Simulation summary

freestanding (100)-oriented film of rocksalt MgO (Fm-3m, 7 cation layers thick), 3×3 cell, bare, doped with 1 Ca for Mg per 79 Å² cell, dopants in the middle layers by r2SCAN+rVV10 (remark: not checked against measurements) -> mean effective coordination number of Ca 6.0, mean bond length of Ca 2.208 Å, mean Bader charge of Ca 1.46 e, mean change in the bond vectors far from the dopants 0.01 Å